First-principles data

We ran r2SCAN+rVV10 on an N atom (bonded to 2 H and C, and to Ir of the surface) of intact adsorbed aniline on Ir(111), with a quarter layer of O in fcc hollows (2×2) (coverage 0.98 per nm²) (remark: a bond of the surface opens) and found that its bond length N-H is 1.02 Å, its bond length N-C is 1.44 Å, its bond length N-Ir (to the surface) is 2.14 Å and its height above the adsorbate-free surface's top heavy atom is 1.0 Å.